LiAg3Cd2Ge2Se6Te2 [P1, #1] / HSE06 / energy of mixing from Li2CdGeSe3Te and Ag2CdGeSe3Te in the Cm structure -0.122 meV/atom